r2SCAN+rVV10 gives mono-H-terminated Ge(100)-(2×1) (one H bonded to each dimer atom) following adsorption of 1.6 HF per nm² (1.28 nm² cell) (remark: a rebuilt layer, which a real surface needn't reach; from a provisional projection) an initial-state average ICOHP of the back bonds to Ge left unbroken, for surface Ge that gains 1 added H neighbors of -5.22 eV and an ICOHP_avg,after of retained Ge–Ge back bonds for surface Ge coordinated by 1 added H of -5.28 eV.